Calculated properties

compound	system	method	electron affinity (EA) [eV]
GaSe	sheet, +1.5% biaxial strain in its plane	DFT-r2SCAN	3.9